First-principles data

| compound | symmetry | case | method | remark | result |
|---|---|---|---|---|---|
| diffusion of the Al self-interstitial along the coincidence interface of Al3Sc(111) with two sheets of graphene | - | graphene strained by 1.8% and 1.8% to fit a 3:16 surface-cell match at 30° rotation | r²SCAN+rVV10 | the same calculation in r2SCAN missed its lab check; an idealized interface | segregation energy of the defect from the Al3Sc lattice interior (negative = trapped at the boundary) -2.72 eV |
| a-InGaZnO4 obtained at a quenching rate of 270 K ps⁻¹ | - | O atom (bonded to 2 Ga and 2 Zn; 2.52 Å from the defect) at interstitial H (charge -1; as H on metal; nearest metals Ga at 1.7 Å, In at 2.3 Å, Ga at 2.5 Å, Ga at 2.6 Å and Zn at 3.1 Å) | r2SCAN | not checked against measurements; a learned potential made the glass; usually not the lowest form at this charge; without the cell's charged background, about 0.2 eV higher per unit of positive charge; with the core hole its sign may differ | initial-state contribution to the O 1s binding energy shift from the average over O atoms in the defect-free film -0.15 eV; O 1s binding energy shift in the initial-state approximation, relative to the same atom without the defect -0.39 eV |
| formation of Al(CH3)2* and CH3* from Al(CH3)3* on the (110) facet of Mo already carrying 7.1 CH3* per nm² | - | slab cell with a surface area of 1.12 nm² | RPBE//rev-vdW-DF2 | the layer rearranges into a higher form than its reference, and a lower one may exist; getting through the layer probably has a higher barrier; the reactant is unbound in this method, so this means little | forward activation barrier from the adsorbed reactant 1.94 eV |
| monoclinic HfO2 | P21/c | N on O's site next to a vacancy of O, charge 0, spin 1/2, on the O site with 4 Hf at a mean 2.20 Å and the O site with 3 Hf at a mean 2.08 Å, about C1 symmetry, nucleus: O with 3 Hf at 2.05 to 2.12 Å, 3.62 Å from the atom with the most spin | HSE06 | - | atomic p spin population ρ_p (PAW sphere) 0.013 electrons |
| bare (111)-oriented iridium surface | - | surface Ir atom (bonded to 9 Ir, and to Ti of the adsorbate; 0.1 Å above the adsorbate-free surface's top heavy atom; one of 3 alike) beside the adsorbed product of the step TiCl3* → TiCl2* + Cl* (earlier: TiCl4 dissociates at its bond to Cl), at a coverage of 0.98/nm² | r²SCAN+rVV10 | the product may have lower forms | shortest Ir–Ir bond length 2.63 Å; upper end of the Ir–Ir bond-length range 2.82 Å; length of the Ir-Ti bond to the adsorbed species 2.40 Å |
| the gas-phase dissociative electron attachment e⁻ + PtMe(cod) → Pt(cod) + CH3⁻ | - | cod: 1,5-cyclooctadiene | B2GP-PLYP-D3(BJ)//ωB97X-D3(BJ) | not checked against measurements | thermochemical threshold at 0 K 2.67 eV |
| Si(100) (2×1) reconstructed surface with every dimer atom capped by one H | - | reaction HfCpCl3 → Hf(C5H5)Cl2* + Cl* (opening one of the surface's Si-Si bonds; HfCpCl3 = trichloro(cyclopentadienyl)hafnium), in-plane cell area 1.18 nm² | ωB97M-V//r²SCAN+rVV10 | r2SCAN+rVV10 missed its lab check on barriers | ΔE‡ (from the adsorbed state) 1.84 eV; energy of the transition state with respect to the separated reactants 1.22 eV |
| elementary step SiH2N(CH3)2* + * → N(CH3)2* + SiH2* on tetragonal WSi2(112) with Si termination | - | - | harmonic transition-state theory on optB88-vdW//rev-vdW-DF2 | the same calculation in rev-vdW-DF2 missed its lab check on barriers | log10(k_1/s⁻¹), forward step, T = 200 °C 8.7; log10(k_1/s⁻¹), forward step, T = 300 °C 9.4; log10(k_1/s⁻¹), forward step, T = 400 °C 10.0; base-10 logarithm of the per-site reverse rate constant in s⁻¹ at 300 °C and unit coverages 8.1 |
| the reaction B2* → 2 B* on Si-terminated IrSi(011) (axes b < a < c) | - | - | rev-vdW-DF2 | - | boron–boron distance in the transition structure (bond being broken) 3.03 Å; absolute value of the transition-state imaginary frequency, frozen slab 155 cm-1; Q_ads^TS (Bader, net) 0.55 e; ZPE(TS) − ZPE(reactant state) -0.03 eV |
| gas-phase dissociative electron attachment e⁻ + SnMe3(OCH2CF3) → SnMe3⁻ + OCH2CF3 | - | - | B2GP-PLYP-D3(BJ)//ωB97X-D3(BJ) | not checked against measurements | thermochemical threshold at 0 K 2.24 eV |
| amorphous In-Ga-Zn-O (In:Ga:Zn = 5:1:3) | - | Zn atom (bonded to 5 O; to 4 O without the defect; 3.80 Å from the defect) at interstitial H (charge -1; as a hydroxyl; nearest metals In at 2.5 Å, In at 2.6 Å, In at 2.6 Å, In at 2.7 Å and Zn at 3.4 Å) | HSE06 on r²SCAN geometries | such values missed their lab check; a learned potential made the glass; it may ionize in a larger cell; metals trap two of the electrons, and in HSE06 such forms are almost never as stable as charge +1; includes a lasting rearrangement of the glass | C_Q(⁶⁷Zn) 12.0 MHz |
| aqueous reaction with reactants H2O and Si(OH)(SiH3)3 and products Si(OH)2(SiH3)2 and SiH4 | - | pure water as a continuum only, non-dissociated solutes at 1 mol/L | r²SCAN-D4/SMD//B3LYP-D4 | checked against only a few measurements | Gibbs free energy of reaction at 25 °C -91.1 kJ/mol |
| the gas-phase dissociative ionization e⁻ + CH3CHF2 → CHF2⁺ + CH3 + 2 e⁻ | - | parent molecule: 1,1-difluoroethane | CCSD(T)//ωB97X-D3(BJ) | - | thermochemical threshold at 0 K 12.78 eV |
| clean NiSi(010) surface (indexed in Pnma with b as the shortest axis) | - | Zr atom (bonded to 4 Cl, and to 2 Si and 3 Ni of the surface) of intact adsorbed ZrCl4, at a coverage of 0.89/nm² | r²SCAN ΔSCF on r²SCAN+rVV10 geometries | not checked against measurements; the thin slab distorts; the surface is metastable, as it has a lower form; a bond of the surface opens; less sure for a transition metal in a compound | Zr 3d5/2 binding energy shift relative to Zr bonded to 4 Cl in gas-phase ZrCl4, with the work function of the adsorbate-free surface added -3.87 eV; initial-state Zr 3d5/2 binding energy shift (vs. Zr bound to 4 Cl in gaseous ZrCl4, work function of the adsorbate-free surface added) -0.50 eV; Zr 3d5/2 binding-energy shift due to final-state effects, relative to zirconium bonded to 4 chlorine atoms in gaseous ZrCl4, after adding the work function of the surface without adsorbates -3.37 eV |
| gaseous ZnMe(tBu) | - | name: (tert-butyl)(methyl)zinc | ωB97M-V//ωB97X-D3(BJ) | not checked against measurements | adiabatic ionisation potential (AIP) 7.75 eV |
| AlN | - | C_i, charge 0, spin 1, about Cs symmetry, nucleus: Al with 4 N at 1.87 to 1.90 Å, 4.59 Å from the atom with the most spin, mean of 2 alike | PBEsol on HSE06 geometries | the ground state is unsure; the isotropic part lacks core polarization | ²⁷Al Fermi contact coupling A_iso 6.76 MHz; b(²⁷Al) = (A_∥ − A_iso)/2 0.51 MHz |
| oxidation by aqueous HO2⁻ of the Ge–Ge bond in germanium modeled as a Ge(GeH3)2F–GeH3 cluster | - | extra explicit H2O: 3, etchant: 1 mol/L, reaction type: multistep oxidation | ωB97M-V/SMD//B3LYP-D4 | this method missed its lab check; ωB97M-V's barriers for Ge and SiGe are far above those from measured etch rates | contribution of the gas-phase electronic energy to Δ‡G at T = 25 °C 79.0 kJ/mol; implicit-solvent correction to the activation free energy at 25 °C 9.8 kJ/mol; zero-point energy contribution to the Gibbs free energy of activation at 25 °C -5.3 kJ/mol; finite-temperature enthalpy correction to the Gibbs free energy barrier (without ZPVE) at 25 °C -1.6 kJ/mol; activation entropy term −TΔS‡ at 25 °C 3.9 kJ/mol |
| GaSb | F-43m | Zn on Ga's site at the antiphase boundary on (110), charge -1 | r²SCAN (VASP) | not checked against measurements | segregation energy at the site closest to the fault plane (negative = bound) 0.202 eV; minimum segregation energy among sites near the fault, negative if attractive -0.021 eV |
| gas-phase dissociative ionization e⁻ + MeNHNH2 → CH3NNH2⁺ + H + 2 e⁻ | - | parent molecule: methylhydrazine | PBE0-D3(BJ)//ωB97X-D3(BJ) | - | thermochemical threshold at 0 K 10.23 eV |
| β-Si3N4(0001) with 6.0 OH/nm² and 6.0 NH/nm² | - | reaction O-H* + Ru(EtCp)(dmpd) → O-Ru(EtCp)* + Hdmpd (Ru(EtCp)(dmpd) = (2,4-dimethylpentadienyl)(ethylcyclopentadienyl)ruthenium), in-plane cell area 1.50 nm² | r²SCAN+rVV10 | the slab has a lower form | product-state length of the newly formed Ru–O bond 1.91 Å |
| gas-phase reaction GeCl3(NHEt) → GeCl3 + NHEt | - | - | a collision-limit estimate on PBE0-D3(BJ) | not checked against measurements | upper limit of log10 k∞ (k∞ in s⁻¹) at 200 °C -14.8; upper limit of log10 k∞ (k∞ in s⁻¹) at 300 °C -8.8; upper limit of log10 k∞ (k∞ in s⁻¹) at 400 °C -4.6 |
| alpha-quartz SiO2 | P3221 | Mg on Si's site next to N on O's site, charge +1, spin 1, about C1 symmetry, nucleus: Si with 4 O at 1.59 to 1.83 Å, 2.92 Å from the atom with the most spin | HSE06 | the isotropic part lacks core polarization | ²⁹Si HFC A_xx (principal value of smallest magnitude) -12.4 MHz; ²⁹Si principal hyperfine coupling constant (intermediate in magnitude) -13.1 MHz; largest-magnitude principal value of the ²⁹Si hyperfine tensor -18.4 MHz |
| indium zinc oxide (amorphous, 1 In per 5 Zn) | - | O atom (bonded to 4 Zn; 2.78 Å from the defect) at interstitial H (charge -1; as H on metal; nearest metals Zn at 1.6 Å, Zn at 1.7 Å, Zn at 2.4 Å, Zn at 2.6 Å and Zn at 3.1 Å) | HSE06 on r²SCAN geometries | such values missed their lab check; a learned potential made the glass; usually not the lowest form at this charge | ¹⁷O quadrupolar coupling constant C_Q 1.02 MHz |
| gas-phase dissociative electron attachment e⁻ + MoCpMe(CO)3 → MoMe(CO)3⁻ + Cp | - | - | r²SCAN-D4//ωB97X-D3(BJ) | not checked against measurements | thermochemical threshold at 0 K 1.04 eV |
| hydroxylated w-ZnO(0001) with 5.6 bridging OH nm⁻² | - | reaction Hf(NMe2)4 → Hf(NMe2)3* + NMe2* (with further changes of bonds; Hf(NMe2)4 = tetrakis(dimethylamido)hafnium), in-plane cell area 1.08 nm² | rev-vdW-DF2//r²SCAN+rVV10 | not checked against measurements; other bonds change too; the polar slab has an unscreened field | reaction energy to the adsorbed products relative to the separated reactants (annealed surface) -3.54 eV |
| interstitial Sb in a-SiCN:H with 39 at.% H | - | charge +1 e, most stable site in each amorphous cell, cell-averaged | r2SCAN | the glass is a bond-switching model | electrons lost by Sb according to Bader charge analysis 0.71 e; net spin magnetization 0 Bohr magnetons |
| rutile SnO2 | - | Ga_Sn, charge +1, spin 1, about C2v symmetry, nucleus: Sn with 6 O at 2.02 to 2.19 Å, 2.19 Å from the atom with the most spin, mean of 2 alike | DD-PBE0 on HSE06 geometries | - | local spin population from Voronoi analysis -0.006 electrons |
| the gas-phase reaction [Zn(SiMe3)2]2 → 2 Zn(SiMe3)2 | - | - | a collision-limit estimate on ωB97M-V//PBE0-D3(BJ) | not checked against measurements; the dimer is a loose pair; at the collision or kT/h limit | upper limit of log10 k∞ (k∞ in s⁻¹) at 200 °C 13.0 |
| amorphous In-Ga-Zn-O (In:Ga:Zn = 3:2:1) | - | In atom (neighbours O at 2.00, 2.09, 2.15, 2.17 and 2.20 Å; nearest metal Ga at 2.82 Å), melt-quench model no. 1, without defects | r2SCAN | not checked against measurements; a learned potential made the glass | initial-state contribution to the In 1s binding energy shift from the average over In atoms in the defect-free film 0.03 eV |
| amorphous In-Ga-Zn-O (In:Ga:Zn = 5:1:6) | - | Zn atom (bonded to 5 O; to 4 O without the defect; 2.54 Å from the defect) at interstitial H (charge -1; as a hydroxyl; nearest metals Zn at 2.4 Å, Zn at 2.5 Å, Zn at 2.5 Å, Ga at 2.7 Å and In at 2.8 Å) | LAK on r²SCAN geometries | such values missed their lab check; a learned potential made the glass; it may ionize in a larger cell; metals trap two of the electrons, and in HSE06 such forms are almost never as stable as charge +1; includes a lasting rearrangement of the glass; the sign means little, as η is near 1 | C_Q(⁶⁷Zn) -19.4 MHz |
| substitutional chlorine impurity (Cl_O) in an amorphous oxide of In and Ga in the atomic ratio 1:2 | - | at an O site originally bonded to Ga at 1.79 Å, Ga at 1.83 Å | DD-PBE0 | a learned potential made the glass; not checked against measurements; one site in one model | charge-state transition level (1+/1-) under the CBM 0.27 eV |
| bond-breaking step that turns adsorbed Al(CH3)3Cl into adsorbed Al(CH3)3 plus chlorine adatom on Al/Rh-terminated RhAl(110) | - | - | harmonic transition-state theory on r²SCAN+rVV10//rev-vdW-DF2 | the same calculation in rev-vdW-DF2 missed its lab check on barriers | base-10 logarithm of the per-site reverse rate constant in s⁻¹ at 300 °C and unit coverages 6.1 |